LiNbO2 (P63/mmc), -0.5% biaxial strain in the (0001) plane
functional: HSE06@PBE
computed lowest direct band-gap energy E_dir: 2.409 eV